First-principles data

Task: estimate the r2SCAN result for a normally bonded Si-Si pair close to the interface in SiO2-on-Si(001) model 2 (Si side of interface 1, 1.9 Å in, 2×O + 2×Si bonding) (remark: one site in one model; one charge is only metastable; the same calculation in HSE06 missed its lab check).
Answer: (+2/+1) charge transition level above the Si VBM -0.25 eV, (+2/0) charge transition level above the Si VBM -0.91 eV and (+1/0) charge transition level above the Si VBM -1.56 eV

Q: What does HISS give for H interstitial near the interfaces of Hf0.5Zr0.5O2 on SiO2 on Si(001) (1.0 Å on the Si side of interface 1, the top Si(001) face under SiO2, coordinated by 2 Si at charge +1 and by 1 Si at charge -1) (remark: one site in one model; a metastable level in HSE06; a lower state of another sort isn't counted; not converged with the cell's size; its depth differs with its charge; the same calculation in HSE06 missed its lab check)?
A: The (0/-1) charge transition level above the Si VBM is 0.59 eV.

Q: What does HSE06 give for oxygen vacancy near the HfSiO4/Si(001) interface (5.7 Å inside the a-HfSiO4 layer, measured from interface 2 at the lower Si (001) face, site with 2 Si neighbours) (remark: one site in one model; a metastable level; not converged with the cell's size; a lower structure may be missing; this method missed its lab check)?
A: The (+2/+1) charge transition level above the Si VBM is 0.61 eV, the trap level depth E_c − E_t for the +2/+1 transition, relative to E_c of silicon is 0.52 eV, the thermodynamic charge-state transition energy (+2/+1) measured from the valence band top of amorphous HfSiO4 is 3.80 eV and the trap depth below the conduction band of amorphous HfSiO4, +2/+1 transition is 2.10 eV.

Task: estimate the r2SCAN result for an O vacancy with added 2 H near the interface of HfO2 on Si(001) (0.3 Å into the amorphous HfO2 from interface 1, the upper (001) face of Si against HfO2) (remark: one site in one model; the passivant doesn't stay bonded at the defect; its depth differs with its charge; the same calculation in HSE06 missed its lab check).
Answer: (+2/0) charge transition level above the Si VBM 0.36 eV

Q: What does r2SCAN give for an N dangling bond (backed by two Si) near the interface of Si3N4 on Si(001) (0.7 Å into the Si from interface 1) (remark: one site in one model; one charge is only metastable; the same calculation in HSE06 failed its lab check)?
A: The (+1/-1) charge transition level above the Si VBM is -0.26 eV.

Task: estimate the r2SCAN result for H_i in the interfacial region of Si4O5N2 on Si(001) (5.5 Å into the Si from interface 1, bonded to 2 Si at charge +1, bonded to 1 Si at charge -1) (remark: one site in one model; a metastable level in HSE06; its depth differs with its charge; the same calculation in HSE06 missed its lab check).
Answer: (0/-1) charge transition level above the Si VBM 0.61 eV

Q: What does r2SCAN give for an O vacancy with added F near the interface of Al2O3 on Si(001) (0.2 Å into the amorphous Al2O3 from interface 1, the upper (001) face of Si against Al2O3) (remark: one site in one model; the same calculation in HSE06 missed its lab check)?
A: The (+1/-1) charge transition level above the Si VBM is 0.52 eV.

Task: estimate the HSE06 result for V_Si near the interface of Si0.75Ge0.25 grown pseudomorphically on Si(001) (site with 4 bonded Si neighbours, 0.7 Å into Si from interface 1) (remark: one site in one model; a nearby site is lower; a lower state of another sort isn't counted; this method missed its lab check).
Answer: (-1/-2) charge transition level above the Si VBM 0.79 eV and trap level depth E_c − E_t for the -1/-2 transition, relative to E_c of silicon 0.33 eV

Q: What does TASK give for H_i in the interfacial region of Si2N2O on Si(001) (depth of 4.3 Å in amorphous Si2N2O from interface 2, 1 N neighbor(s) in charge state +1, 2 Si neighbor(s) in charge state -1) (remark: one site in one model; its depth differs with its charge; the same calculation in HSE06 missed its lab check)?
A: The (+1/-1) charge transition level above the Si VBM is 0.83 eV.